Calculated properties

formula & symmetry & theory & magnetic moment [μB/atom] \\
\hline
MnFe intermetallic & Pmma, No. 51 & r2SCAN meta-GGA & 0.00 \\